First-principles data

Crystal	System	Functional	Remark	O 1s binding energy shift in the initial-state approximation, relative to the O mean in the pristine film [eV]	ΔEB(O 1s, initial state) with respect to the same site in the defect-free cell [eV]
amorphous InGaZnO4 with a low mass density of 5.53 g cm⁻³	O atom (bonded to 2 In and 2 Zn; 3.23 Å from the defect) at an O vacancy (charge 0; the missing O was bonded to 1 In and 2 Ga; nearest metals Ga at 1.6 Å, In at 1.7 Å, Ga at 2.5 Å, Zn at 3.0 Å and Ga at 3.5 Å)	r2SCAN	not checked against measurements; a learned potential made the glass; with the core hole its sign may differ	-0.29	0.17